a-In–Ga–Zn–O with cation ratio In:Ga:Zn = 1:1:2, Zn atom (bonded to 4 O; to 5 O without the defect; 2.25 Å from the defect) at an O vacancy (charge +2; the missing O was bonded to 4 Zn; nearest metals Zn at 2.2 Å, Zn at 2.5 Å, Zn at 2.6 Å, Ga at 3.3 Å and Ga at 3.6 Å); r²SCAN (remark: not checked against measurements; a learned potential made the glass; without the cell's charged background, about 0.2 eV higher per unit of positive charge; with the core hole its sign may differ); initial-state Zn 1s core-level binding energy shift relative to the Zn average in the defect-free film: 0.25 eV; initial-state chemical shift of the Zn 1s XPS binding energy from the same atom's defect-free value: 0.53 eV
amorphous In-Zn oxide (In:Zn = 1:5), Zn atom (bonded to 4 O; 3.07 Å from the defect) at interstitial H (charge -1; as H on metal; nearest metals Zn at 1.7 Å, Zn at 1.8 Å, Zn at 2.2 Å, Zn at 2.7 Å and Zn at 2.7 Å); r²SCAN (remark: not checked against measurements; a learned potential made the glass; usually not the lowest form at this charge; without the cell's charged background, about 0.2 eV higher per unit of positive charge; with the core hole its sign may differ); initial-state Zn 1s core-level binding energy shift relative to the Zn average in the defect-free film: 0.05 eV; initial-state chemical shift of the Zn 1s XPS binding energy from the same atom's defect-free value: -0.07 eV
a-In–Ga–Zn–O with cation ratio In:Ga:Zn = 1:3:6, Zn atom (bonded to 5 O; to 4 O without the defect; 2.45 Å from the defect) at interstitial H (charge -1; as a hydroxyl; nearest metals Zn at 2.4 Å, Zn at 2.4 Å, Ga at 2.6 Å, In at 2.7 Å and Ga at 3.0 Å); r²SCAN (remark: not checked against measurements; a learned potential made the glass; metals trap two of the electrons, and in HSE06 such forms are almost never as stable as charge +1; includes a lasting rearrangement of the glass; without the cell's charged background, about 0.2 eV higher per unit of positive charge; with the core hole its sign may differ); initial-state Zn 1s core-level binding energy shift relative to the Zn average in the defect-free film: -0.23 eV; initial-state chemical shift of the Zn 1s XPS binding energy from the same atom's defect-free value: -0.49 eV
a-In–Ga–Zn–O with cation ratio In:Ga:Zn = 5:1:6, Zn atom (bonded to 4 O; 3.70 Å from the defect) at an O vacancy (charge +2; the missing O was bonded to 2 In and 1 Ga; nearest metals Ga at 1.8 Å, In at 2.4 Å, In at 2.6 Å, Zn at 3.2 Å and In at 3.5 Å); r²SCAN (remark: not checked against measurements; a learned potential made the glass; without the cell's charged background, about 0.2 eV higher per unit of positive charge; with the core hole its sign may differ); initial-state Zn 1s core-level binding energy shift relative to the Zn average in the defect-free film: -0.20 eV; initial-state chemical shift of the Zn 1s XPS binding energy from the same atom's defect-free value: -0.03 eV
amorphous indium-zinc oxide (1:3 In:Zn), Zn atom (bonded to 5 O; 3.39 Å from the defect) at an O vacancy holding one H (charge +1; as H on metal; the missing O was bonded to 1 In and 3 Zn; nearest metals Zn at 1.8 Å, In at 2.1 Å, Zn at 2.5 Å, Zn at 2.6 Å and Zn at 2.9 Å); r²SCAN (remark: not checked against measurements; a learned potential made the glass; without the cell's charged background, about 0.2 eV higher per unit of positive charge; with the core hole its sign may differ); initial-state Zn 1s core-level binding energy shift relative to the Zn average in the defect-free film: 0.31 eV; initial-state chemical shift of the Zn 1s XPS binding energy from the same atom's defect-free value: -0.04 eV
a-In–Ga–Zn–O with cation ratio In:Ga:Zn = 1:1:4, Zn atom (bonded to 3 O and 1 H; to 4 O without the defect; 1.83 Å from the defect) at an O vacancy holding one H (charge +1; as H on metal; the missing O was bonded to 1 In, 1 Ga and 2 Zn; nearest metals Ga at 1.8 Å, Zn at 2.0 Å, In at 2.5 Å, Zn at 2.6 Å and Ga at 3.2 Å); r²SCAN (remark: not checked against measurements; a learned potential made the glass; without the cell's charged background, about 0.2 eV higher per unit of positive charge; with the core hole its sign may differ); initial-state Zn 1s core-level binding energy shift relative to the Zn average in the defect-free film: 0.76 eV; initial-state chemical shift of the Zn 1s XPS binding energy from the same atom's defect-free value: 0.73 eV
amorphous In-Zn oxide (In:Zn = 5:1), Zn atom (bonded to 4 O; 2.24 Å from the defect) at interstitial H (charge -1; as a hydroxyl; nearest metals Zn at 2.2 Å, In at 2.3 Å, In at 2.6 Å, In at 2.8 Å and In at 3.4 Å); r²SCAN (remark: not checked against measurements; a learned potential made the glass; it may ionize in a larger cell; metals trap two of the electrons, and in HSE06 such forms are almost never as stable as charge +1; without the cell's charged background, about 0.2 eV higher per unit of positive charge; with the core hole its sign may differ); initial-state Zn 1s core-level binding energy shift relative to the Zn average in the defect-free film: -0.08 eV; initial-state chemical shift of the Zn 1s XPS binding energy from the same atom's defect-free value: -0.11 eV
amorphous indium-zinc oxide (1:2 In:Zn), Zn atom (bonded to 4 O; 3.60 Å from the defect) at an O vacancy with two H 4.1 and 4.2 Å away (charge 0; as two H on metals; the missing O was bonded to 4 In; the metals nearest to the vacant site are In at 2.3 Å, In at 2.6 Å, In at 2.6 Å, In at 2.8 Å and Zn at 3.0 Å); r²SCAN (remark: not checked against measurements; a learned potential made the glass; with the core hole its sign may differ); initial-state Zn 1s core-level binding energy shift relative to the Zn average in the defect-free film: 0.28 eV; initial-state chemical shift of the Zn 1s XPS binding energy from the same atom's defect-free value: 0.01 eV
amorphous gallium-zinc oxide (1:1 Ga:Zn), Zn atom (neighbours O at 1.96, 1.99 and 2.10 Å; H at 1.57 Å; nearest metal Zn at 2.59 Å; 1.57 Å from the defect) at interstitial H (charge -1; as H on metal; nearest metals Zn at 1.6 Å, Zn at 2.0 Å, Zn at 3.2 Å, Ga at 3.2 Å and Zn at 3.5 Å); r²SCAN (remark: not checked against measurements; a learned potential made the glass; usually not the lowest form at this charge; without the cell's charged background, about 0.2 eV higher per unit of positive charge; with the core hole its sign may differ); initial-state Zn 1s core-level binding energy shift relative to the Zn average in the defect-free film: 0.34 eV; initial-state chemical shift of the Zn 1s XPS binding energy from the same atom's defect-free value: 0.28 eV
a-In–Ga–Zn–O with cation ratio In:Ga:Zn = 2:3:1, Zn atom (bonded to 4 O; 3.25 Å from the defect) at an O vacancy holding one H (charge +1; as H on metal; the missing O was bonded to 3 In; nearest metals In at 2.0 Å, In at 2.1 Å, In at 2.4 Å, Ga at 3.1 Å and Zn at 3.3 Å); r²SCAN (remark: not checked against measurements; a learned potential made the glass; without the cell's charged background, about 0.2 eV higher per unit of positive charge; with the core hole its sign may differ); initial-state Zn 1s core-level binding energy shift relative to the Zn average in the defect-free film: 0.23 eV; initial-state chemical shift of the Zn 1s XPS binding energy from the same atom's defect-free value: 0.02 eV
a-In–Ga–Zn–O with cation ratio In:Ga:Zn = 3:1:1, Zn atom (neighbours O at 1.91, 1.93 and 1.94 Å; nearest metal Zn at 3.14 Å; 2.66 Å from the defect) at an O vacancy (charge +2; the missing O was bonded to 3 In and 1 Zn; nearest metals In at 2.2 Å, In at 2.4 Å, Zn at 2.7 Å, In at 2.7 Å and Zn at 2.9 Å); r²SCAN (remark: not checked against measurements; a learned potential made the glass; without the cell's charged background, about 0.2 eV higher per unit of positive charge; with the core hole its sign may differ); initial-state Zn 1s core-level binding energy shift relative to the Zn average in the defect-free film: 0.78 eV; initial-state chemical shift of the Zn 1s XPS binding energy from the same atom's defect-free value: 0.80 eV
amorphous indium-zinc oxide (2:1 In:Zn), Zn atom (bonded to 4 O; 3.80 Å from the defect) at interstitial H (charge -1; as H on metal; nearest metals Zn at 1.6 Å, Zn at 1.7 Å, In at 2.9 Å, In at 3.3 Å and Zn at 3.6 Å); r²SCAN (remark: not checked against measurements; a learned potential made the glass; usually not the lowest form at this charge; includes a lasting rearrangement of the glass; without the cell's charged background, about 0.2 eV higher per unit of positive charge; with the core hole its sign may differ); initial-state Zn 1s core-level binding energy shift relative to the Zn average in the defect-free film: 0.00 eV; initial-state chemical shift of the Zn 1s XPS binding energy from the same atom's defect-free value: -0.09 eV
amorphous Ga-Zn oxide (Ga:Zn = 2:1), Zn atom (bonded to 4 O; 3.72 Å from the defect) at interstitial H (charge -1; as a hydroxyl; nearest metals Ga at 2.4 Å, Ga at 2.4 Å, Ga at 2.6 Å, Ga at 2.9 Å and Ga at 3.0 Å); r²SCAN (remark: not checked against measurements; a learned potential made the glass; metals trap two of the electrons; includes a lasting rearrangement of the glass; without the cell's charged background, about 0.2 eV higher per unit of positive charge; with the core hole its sign may differ); initial-state Zn 1s core-level binding energy shift relative to the Zn average in the defect-free film: 0.08 eV; initial-state chemical shift of the Zn 1s XPS binding energy from the same atom's defect-free value: 0.20 eV
a-In–Ga–Zn–O with cation ratio In:Ga:Zn = 2:1:3, Zn atom (bonded to 4 O; 3.73 Å from the defect) at an O vacancy (charge 0; the missing O was bonded to 1 In and 2 Zn; nearest metals Zn at 1.2 Å, In at 1.8 Å, Zn at 2.5 Å, Zn at 3.3 Å and Zn at 3.3 Å); r²SCAN (remark: not checked against measurements; a learned potential made the glass; with the core hole its sign may differ); initial-state Zn 1s core-level binding energy shift relative to the Zn average in the defect-free film: -0.28 eV; initial-state chemical shift of the Zn 1s XPS binding energy from the same atom's defect-free value: -0.17 eV
a-In–Ga–Zn–O with cation ratio In:Ga:Zn = 5:1:3, Zn atom (bonded to 4 O; 2.37 Å from the defect) at interstitial H (charge -1; as a hydroxyl; nearest metals Zn at 2.4 Å, Zn at 2.5 Å, In at 2.7 Å, In at 3.0 Å and Zn at 3.1 Å); r²SCAN (remark: not checked against measurements; a learned potential made the glass; it may ionize in a larger cell; metals trap two of the electrons, and in HSE06 such forms are almost never as stable as charge +1; without the cell's charged background, about 0.2 eV higher per unit of positive charge; with the core hole its sign may differ); initial-state Zn 1s core-level binding energy shift relative to the Zn average in the defect-free film: 0.02 eV; initial-state chemical shift of the Zn 1s XPS binding energy from the same atom's defect-free value: -0.18 eV
amorphous Ga-Zn oxide (Ga:Zn = 1:2), Zn atom (bonded to 4 O; 3.90 Å from the defect) at an O vacancy (charge +2; the missing O was bonded to 1 Ga and 2 Zn; nearest metals Zn at 2.1 Å, Zn at 2.1 Å, Ga at 2.5 Å, Zn at 2.9 Å and Zn at 3.3 Å); r²SCAN (remark: not checked against measurements; a learned potential made the glass; includes a lasting rearrangement of the glass; without the cell's charged background, about 0.2 eV higher per unit of positive charge; with the core hole its sign may differ); initial-state Zn 1s core-level binding energy shift relative to the Zn average in the defect-free film: 0.26 eV; initial-state chemical shift of the Zn 1s XPS binding energy from the same atom's defect-free value: -0.04 eV